{"formula": "orthorhombic ordered Mg0.5Hg0.5S (100) surface", "sg": "Pna21, No. 33", "case": "d_slab = 3.5 Å", "xc": "SevenNet-0 (machine-learned potential)", "surface formation energy [J m-2]": 0.23}
{"formula": "TiPdIn", "sg": "P-62m", "case": "(10-10) surface, 11.0 Å film", "xc": "SevenNet-l3i5 (machine-learned potential)", "surface formation energy [J m-2]": 1.14}
{"formula": "tetragonal Co2 Cu1 Te4", "sg": "I41/amd, No. 141", "case": "neutral Cu_i, 28-atom supercell, elemental reference states", "xc": "r2SCAN-L", "remark": "doubtful: it includes the strain energy of another functional's geometry", "formation energy E_f [eV]": 0.94}
{"formula": "FeNi6", "sg": "R-3", "case": "(10-11) surface, 8.2 Å film", "xc": "r2SCAN+rVV10", "surface formation energy [J m-2]": 2.98}
{"formula": "Hf4Ta2NbC7", "sg": "C2/m", "xc": "rev-vdW-DF2", "density of states within about 0.4 eV of the Fermi energy [states/eV per atom]": 0.255, "ΔH_mix relative to Hf4Nb3C7 (C2/m) and Hf4Ta3C7 (C2/m) [meV/atom]": -0.560}
{"formula": "monoclinic Cu2 K1 Se4 Ta1", "sg": "Pm, No. 6", "case": "neutral V_K, 32-atom supercell, elemental reference states", "xc": "SevenNet-l3i5 (machine-learned potential)", "formation energy E_f [eV]": 2.28}
{"formula": "Ca2PdO3", "sg": "Immm", "xc": "r2SCAN", "lattice parameter a [Å]": 3.288, "unit cell dimension b [Å]": 3.924, "lattice constant c [Å]": 12.28, "mass density [g/cc]": 4.915, "mean nearest-neighbor separation [Å]": 2.090, "average distance between Ca and its 7 nearest neighbours [Å]": 2.496}
{"formula": "orthorhombic Co1 Ga5 Ir6", "sg": "Immm, No. 71", "xc": "MACE-MPA-0 (machine-learned potential)", "ΔE_f [eV per atom]": -0.31}